With a mean-field microkinetic model on RPBE//rev-vdW-DF2 (worse than guessing on published processes), we obtain for thermal ALD of Ir on Ir(111) using Ir(CH2CHCH2)(CO)3 and N2O (doses: 10 Pa for 2 s then 100 Pa for 10 s, with 5 s purges) (remark: this model missed its lab check; the model has no sink for the precursor's carbon, so any that stays limits growth; self-limited growth, with solid C favoured) a net per-cycle Ir growth at 200 °C of 12 atoms/nm².